Simulation summary

1. aqueous half-reaction [MoCl(OH)4(H2O)]⁻ + H⁺ + e⁻ ⇌ [MoCl(OH)3(H2O)2]⁻: ωB97M-V/SMD//B3LYP-D4 with 12 explicit outer waters (remark: the method's mean absolute error on like measurements is 0.19 V) standard reduction potential vs SHE -0.10 V
2. aqueous half-reaction [CoF3(H2O)3] + e⁻ ⇌ [CoF3(H2O)2]⁻ + H2O: r2SCAN-D4/SMD//B3LYP-D4 with no outer waters and a literature proton hydration energy (remark: the same calculation in ωB97M-V/SMD missed its lab check; the method's mean absolute error on like measurements is 0.26 V) standard reduction potential vs SHE 0.67 V
3. aqueous half-reaction [Cu(OH)4]⁻ + e⁻ ⇌ [Cu(OH)4]²⁻: PBE0-D3(BJ)/SMD//B3LYP-D4 with no outer waters and a literature proton hydration energy (remark: the same calculation in ωB97M-V/SMD missed its lab check; the method's mean absolute error on like measurements is 0.38 V) standard reduction potential vs SHE 0.39 V
4. aqueous half-reaction [Ge(OH)4] + 2 H⁺ + 2 e⁻ ⇌ [Ge(OH)2(H2O)] + H2O: r2SCAN-D4/SMD//B3LYP-D4 with 12 explicit outer waters (remark: the method's mean absolute error on like measurements is 0.30 V) standard reduction potential vs SHE -0.36 V